Crystal & Case & Theory & Remark & Bond length d(O-N) [Å] & Wavenumber of the highest harmonic normal mode of the defect in a frozen host [cm-1] & Bader charge q$_{Bader}$ of that O [e] & Bader charge q$_{Bader}$ of that N [e] \\
\hline
N_O in amorphous In-Ga-Zn-O (In:Ga:Zn = 3:1:2) & charge +1, as N bonded to an O, with O bonded to Zn at 1.94 Å, In at 2.38 Å, In at 2.44 Å, and N bonded to Zn at 1.99 Å, In at 2.13 Å, In at 2.34 Å & r²SCAN & a learned potential made the glass & 1.528 & 763 & -0.91 & -0.87 \\